Simulation summary

crystal, space group, theory, result
MgPtAgZn, F-43m, r²SCAN, "real permittivity ε′ at 633 nm -15; optical dielectric constant (imaginary part, 633 nm) 3.7"
CaTlH, P4/nmm, r²SCAN, mean imaginary dielectric constant ε₂ due to interband transitions at wavelengths of 800 to 2500 nm 10